Computed values

Formula, Symmetry, Method, Formation energy from the elements [eV atom⁻¹]
MnRuGa, I-4m2, DFT-r2SCAN, 0.02